DFT results

K2ReI3Cl3 (space group Fmm2); AM05 (remark: doubtful: it includes the strain energy of another functional's geometry); mixing energy relative to K2ReI6 and K2ReCl6 in the Fm-3m structure 17.13 meV atom⁻¹
K2ReI4Cl2 (space group I4/mmm); RPBE (remark: doubtful: it includes the strain energy of another functional's geometry); mixing energy relative to K2ReI6 and K2ReCl6 in the Fm-3m structure 10.33 meV atom⁻¹